Calculated properties

Formula	Symmetry	Case	Functional	Remark	Highest-frequency Γ mode without LO–TO splitting [1/cm]
Ga4P2AsSb	No. 156	uniaxially strained by +2% along [1-100], zero transverse strain	DFT (r2SCAN)	without LO-TO splitting	361